First-principles data

When In2AlSb3 (I-4m2) is calculated with DFT (PBE), the lowest q = 0 optical phonon frequency ν_opt (minus sign if imaginary) is 38.30 cm⁻¹.